- LiRaAgAs2 (space group I-4m2), Pb substituting for As, 1 in 10: DFT-PBEsol mean density of states in a window of roughly ±0.4 eV centred on EF 0.235 states/eV per atom